[DFT (LDA)] thallium fluoride (P63/mmc) (remark: doubtful: it includes the strain energy of another functional's geometry): structural energy difference relative to the Pbcm form = 108.4 meV per atom